With PET-OMat-S (machine-learned potential), we obtain for the neutral point defect Kᵢ in KAlS₂ (space group C2, #5) (relative to the pure elements, supercell of 32 atoms) a ΔEf of -0.9 eV.

Calculations on the neutral point defect Ga_In (next to 4 P) in In₃GaP₂Sb₂ (space group R3m, #160) (relative to the pure elements, supercell of 32 atoms) with GGA-PBEsol yield a ΔEf of 0.0 eV.

With r²SCAN, we obtain for a neutral Se vacancy (site 3 of 3) in HgZn3Se3Te (space group P3m1) (32-atom cell, from the pure elements) a ΔEf of 4.2 eV.

Calculations on the neutral point defect V_O (site 1 of 2) in La₂NiGaO₆ (space group C2/m, #12) (relative to the pure elements, supercell of 40 atoms) with r²SCAN (remark: doubtful: the cell isn't fully relaxed) yield a ΔEf of 2.7 eV.